First-principles data

| crystal | symmetry | system | method | remark | result |
|---|---|---|---|---|---|
| YSc2Sb3 | Immm, #71 | - | MACE-MPA-0 (machine-learned potential) | - | average volume per atom 27.0 Å³/atom |
| Ti3Ta2Ru5 | P2/m, #10 | - | r²SCAN | - | near-Fermi-level density of states (DOS, window half-width ≈ 0.4 eV) 0.868 states/eV per atom |
| GaAlP2 | R3m, #160 | substitutional In on the Al site, substitution level 1/7 | r²SCAN | - | energy of substitution 0.52 eV |
| CuPt-type InGaAs2 | - | substitutional C on the As site (next to 1 Ga and 3 In), substitution level 1/14 | GGA-PBEsol | - | energy of substitution 2.51 eV |
| AuBi2 | - | slab model of the (111) surface, roughly 8 Å in thickness, outermost Bi sites occupied by Sb | GGA-PBEsol | - | work function Φ 4.55 eV |
| Ni2GeSi(0 1 0) slab | Pmc21, #26 | 17.2-Å-thick slab | GGA-PBE | - | work function Φ 4.32 eV |
| LiB2C4(0 1 0) slab | Amm2, #38 | 3.9-Å-thick slab | GGA-PBEsol | - | surface formation energy 3.75 J/m² |
| CaPtSi3 | I4mm, #107 | substitutional Sr on the Ca site, substitution level 1/5 | DFT-LDA | doubtful: it includes the strain energy of another functional's geometry | energy of substitution -0.10 eV |